At the PBE+D3(BJ) level, Cd4SeS3 in P-43m (remark: doubtful: it includes the strain energy of another functional's geometry) shows a ΔE_mix vs. F-43m CdS and F-43m CdSe of 4.226 meV per atom.